Computed values

Calculations on the WBr5 + B → WBr4 + BBr reaction with all species adsorbed on W(110) with optB88-vdW//rev-vdW-DF2 (remark: this method puts whole depositions too far uphill) yield a reaction energy (each species adsorbed separately) of -0.40 eV.